{"formula": "C1 Ge4 Si11", "sg": "#8", "case": "neutral carbon antisite on the silicon site (CSi) (site 11 of 11), 32-atom supercell", "xc": "GGA-PBEsol", "density of electronic states g(E) within roughly 0.4 eV on either side of the Fermi level [states/eV per atom]": 0.073}
{"formula": "Hf1 Nb6 Ta1", "sg": "#38", "case": "manganese at the tantalum position (MnTa), 16.7% Mn doping", "xc": "HISS", "density of electronic states g(E) within roughly 0.4 eV on either side of the Fermi level [states/eV per atom]": 0.930}
{"formula": "As1 Hf1 Rh1", "sg": "#62", "case": "gallium at the arsenic position (GaAs), 1 of 8 replaced", "xc": "r²SCAN+SOC", "density of electronic states g(E) within roughly 0.4 eV on either side of the Fermi level [states/eV per atom]": 0.392}
{"formula": "Mo1 Pt2 Si3", "sg": "#26", "case": "neutral platinum antisite on the silicon site (PtSi) (next to 2 Mo, 4 Pt and 2 Si), 24-atom supercell", "xc": "TM", "density of electronic states g(E) within roughly 0.4 eV on either side of the Fermi level [states/eV per atom]": 0.364}
{"formula": "Ga1 Mn2 Ta1", "sg": "#225", "xc": "r²SCAN", "density of electronic states g(E) within roughly 0.4 eV on either side of the Fermi level [states/eV per atom]": 0.578, "spin polarization near E_F [%]": -1.91, "maximum atom-resolved spin moment [μB]": 3.169}
{"formula": "Au1 La2 Pt1 Zn4", "sg": "#38", "xc": "TM", "density of electronic states g(E) within roughly 0.4 eV on either side of the Fermi level [states/eV per atom]": 0.578}
{"formula": "Mo2 Nb2 S7 Se1", "sg": "#8", "xc": "rev-vdW-DF2", "density of electronic states g(E) within roughly 0.4 eV on either side of the Fermi level [states/eV per atom]": 0.536}
{"formula": "Ga4 V2 Zr1", "sg": "#139", "xc": "rVV10", "density of electronic states g(E) within roughly 0.4 eV on either side of the Fermi level [states/eV per atom]": 0.498}
{"formula": "Au4 Rh1 Y5", "sg": "#123", "xc": "GGA-PBEsol", "density of electronic states g(E) within roughly 0.4 eV on either side of the Fermi level [states/eV per atom]": 0.676}
{"formula": "As1 In3 N1 Sb1", "sg": "#8", "xc": "r²SCAN+D3(BJ)", "density of electronic states g(E) within roughly 0.4 eV on either side of the Fermi level [states/eV per atom]": 0.106}
{"formula": "Cl6 Mn1 Tl1 V1", "sg": "#149", "case": "neutral interstitial copper (Cu_i), 27-atom supercell", "xc": "DFT-LDA", "density of electronic states g(E) within roughly 0.4 eV on either side of the Fermi level [states/eV per atom]": 0.427, "spin polarization near E_F [%]": 99.42, "total spin magnetic moment of the cell [μB]": 22, "maximum atom-resolved spin moment [μB]": 4.466}
{"formula": "HfPd5Al", "sg": "P4/mmm", "case": "neutral Hf-on-Al antisite, 56-atom cell", "xc": "r²SCAN", "density of electronic states g(E) within roughly 0.4 eV on either side of the Fermi level [states/eV per atom]": 0.179}
{"formula": "Y2HfIr3", "sg": "P4/mmm", "case": "neutral Hf-on-Y antisite, 24-atom cell", "xc": "r²SCAN", "density of electronic states g(E) within roughly 0.4 eV on either side of the Fermi level [states/eV per atom]": 0.522}
{"formula": "Ag2Cu3Al8", "sg": "Cmmm", "case": "neutral Al vacancy (11-fold site), 26-atom cell", "xc": "HISS", "density of electronic states g(E) within roughly 0.4 eV on either side of the Fermi level [states/eV per atom]": 0.218}
{"formula": "Fe1 Sb2 Zr6", "sg": "#189", "case": "titanium at the zirconium position (TiZr) (13-fold site), 8.33% Ti doping", "xc": "HSE", "remark": "doubtful: the cells may differ in a second way, such as a distortion that only some of them made, so their differences needn't come from the stated change", "density of electronic states g(E) within roughly 0.4 eV on either side of the Fermi level [states/eV per atom]": 0.591}
{"formula": "Ag4 Hg4 Pd1", "sg": "#139", "xc": "GGA-PBEsol", "density of electronic states g(E) within roughly 0.4 eV on either side of the Fermi level [states/eV per atom]": 0.297, "energy of mixing ΔE_mix (reference states: Hg4Ag5 and Hg4Pd5, both in space group I4/mmm) [meV/atom]": -10.06}
{"formula": "Al4 Pt3 Rh1", "sg": "#146", "xc": "MS1", "density of electronic states g(E) within roughly 0.4 eV on either side of the Fermi level [states/eV per atom]": 0.416}
{"formula": "C1 Mo1 N4 Nb4", "sg": "#156", "xc": "HSE", "density of electronic states g(E) within roughly 0.4 eV on either side of the Fermi level [states/eV per atom]": 0.115}
{"formula": "BaIrP", "sg": "P213", "xc": "HISS", "density of electronic states g(E) within roughly 0.4 eV on either side of the Fermi level [states/eV per atom]": 0.234}
{"formula": "Ni5InP", "sg": "P4/mmm", "case": "Co substituting for Ni (12-fold site), 1 in 20", "xc": "GGA-PBEsol", "density of electronic states g(E) within roughly 0.4 eV on either side of the Fermi level [states/eV per atom]": 0.596}
{"formula": "Nb1 Ni5", "sg": "#216", "case": "neutral vacancy on the niobium sublattice (VNb), 24-atom supercell", "xc": "HSEsol", "density of electronic states g(E) within roughly 0.4 eV on either side of the Fermi level [states/eV per atom]": 0.605}
{"formula": "Ti2V5W5", "sg": "P3m1", "xc": "rSCAN", "density of electronic states g(E) within roughly 0.4 eV on either side of the Fermi level [states/eV per atom]": 1.158}
{"formula": "Ba2AgB2S6", "sg": "C2/m", "xc": "WC", "density of electronic states g(E) within roughly 0.4 eV on either side of the Fermi level [states/eV per atom]": 0.149}
{"formula": "Ba2 Bi1 Cu3 O6", "sg": "#123", "case": "neutral vacancy on the bismuth sublattice (VBi), 48-atom supercell", "xc": "GGA-PBEsol", "density of electronic states g(E) within roughly 0.4 eV on either side of the Fermi level [states/eV per atom]": 0.624}